Simulation summary

| compound | system | method | remark | result |
|---|---|---|---|---|
| low quartz SiO2(10-10) with 7.6 vicinal hydroxyls per nm² | C atom (in C2H6In; bonded to 3 H and In; one of 2 alike) of the adsorbed product of the step O-H* + InMe3 → O-InMe2* + CH4, areal coverage of 0.76 per square nanometer | HSE06 ΔSCF on r2SCAN+rVV10 geometries | its lab check passed, but had no case like this; the product may have lower forms | C 1s binding energy (referenced to the vacuum level of the adsorbate-free surface, calibrated to one measured line) 289.42 eV |
| bare Al(111) | C atom (in C6H7; bonded to 3 C, and to Al of the surface) of reacted Pt(MeCp)Me3 (split into C3H9Pt (on Al) and C6H7 (on Al)), coverage 0.91 per nm² | r2SCAN ΔSCF on r2SCAN+rVV10 geometries | its lab check passed, but had no case like this; other products may be lower; a charge-transfer final state, so the main line may lie higher | C 1s BE (vs. E_F, one-point calibration to experiment) 285.14 eV |